Pd$_4$Ni (space group I4/mmm) / r2SCAN (remark: doubtful: two programs disagree under PBEsol) / magnetic moment per atom 0.46 Bohr magnetons per atom